First-principles data

Within HISS + transition-state theory with r2SCAN prefactors, hydrogen interstitial defect in a-In-Ga-O, In/Ga = 1/2 (averaged over sites) (remark: a learned potential made the glass; not checked against measurements; in r2SCAN it would probably ionise first at some sites; a larger cell would probably lower r2SCAN's barrier at some sites) is found to have a log10 of the lowest-barrier hop's rate per second (charge -1, from H on metal to a hydroxyl, at 250 °C) of 0.2.

Within DD-PBE0 + transition-state theory with r2SCAN prefactors, hydrogen interstitial defect in a-Ga-Zn-O, Ga/Zn = 5/1 (averaged over sites) (remark: a learned potential made the glass; not checked against measurements) is found to have a log10 of the lowest-barrier hop's rate per second (charge -1, from H on metal to a hydroxyl, at 250 °C) of 0.9.

substitutional F at the O site in a-InGaZnO with In:Ga:Zn = 2:3:1 (averaged over sites) was studied in HSE06 + transition-state theory with r2SCAN prefactors (remark: a learned potential made the glass; not checked against measurements; a lower hop is often missed; one hop doesn't show how mobile it is), where its log10 of the lowest-barrier hop's rate per second (charge +1, F moves to another place, at 100 °C) equals -8.3, its log10 of the lowest-barrier hop's rate per second (charge +1, F moves to another place, at 250 °C) equals -2.2 and its log10 of the lowest-barrier hop's rate per second (charge +1, F moves to another place, at 400 °C) equals 1.2.

H interstitial in low-density amorphous InGaZnO4 (4.75 g/cm³) (averaged over sites) was studied in DD-PBE0 + transition-state theory with r2SCAN prefactors (remark: a learned potential made the glass; not checked against measurements; in r2SCAN it would probably ionise first at some sites; a larger cell would probably lower r2SCAN's barrier at some sites), where its log10 of the lowest-barrier hop's rate per second (charge -1, from H on metal to a hydroxyl, at 100 °C) equals -2.8 and its log10 of the lowest-barrier hop's rate per second (charge -1, from H on metal to a hydroxyl, at 250 °C) equals 1.8.

oxygen vacancy in amorphous mixed In–Ta oxide, metal ratio In:Ta = 5:1 (averaged over sites) was studied in HSE06 (relaxed in HSE06) + transition-state theory with r2SCAN prefactors (remark: a learned potential made the glass; not checked against measurements; leaves out hops that are too fast for the theory, which lowers the mean), where its log10 of the lowest-barrier hop's rate per second (charge +2, the vacancy moves, at 100 °C) equals 3.7, its log10 of the lowest-barrier hop's rate per second (charge +2, the vacancy moves, at 250 °C) equals 6.3 and its log10 of the lowest-barrier hop's rate per second (charge +2, the vacancy moves, at 400 °C) equals 7.3.

one F atom replacing one O atom in amorphous Ga-Zn oxide (Ga:Zn atomic ratio 1:2) (averaged over sites) was studied in HSE06 (relaxed in HSE06) + transition-state theory with r2SCAN prefactors (remark: a learned potential made the glass; not checked against measurements; a lower hop is often missed; one hop doesn't show how mobile it is), where its log10 of the lowest-barrier hop's rate per second (charge +1, F moves to another place, at 100 °C) equals -10.1, its log10 of the lowest-barrier hop's rate per second (charge +1, F moves to another place, at 250 °C) equals -3.4 and its log10 of the lowest-barrier hop's rate per second (charge +1, F moves to another place, at 400 °C) equals 0.3.

Within HSE06 + transition-state theory with r2SCAN prefactors, one F atom replacing one O atom in amorphous In-Zn oxide (In:Zn atomic ratio 1:3) (averaged over sites) (remark: a learned potential made the glass; not checked against measurements; a lower hop is often missed; one hop doesn't show how mobile it is) is found to have a log10 of the lowest-barrier hop's rate per second (charge +1, F moves to another place, at 100 °C) of -9.1, a log10 of the lowest-barrier hop's rate per second (charge +1, F moves to another place, at 250 °C) of -2.8 and a log10 of the lowest-barrier hop's rate per second (charge +1, F moves to another place, at 400 °C) of 0.7.

Within DD-PBE0 + transition-state theory with r2SCAN prefactors, an O vacancy capturing one H in amorphous In-Sc-O (In:Sc = 5:1) (averaged over sites) (remark: a learned potential made the glass; not checked against measurements; in r2SCAN it would probably ionise first at some sites) is found to have a log10 of the lowest-barrier hop's rate per second (charge +1, from H on metal to a hydroxyl, at 100 °C) of -6.0, a log10 of the lowest-barrier hop's rate per second (charge +1, from H on metal to a hydroxyl, at 250 °C) of -0.5 and a log10 of the lowest-barrier hop's rate per second (charge +1, from H on metal to a hydroxyl, at 400 °C) of 2.6.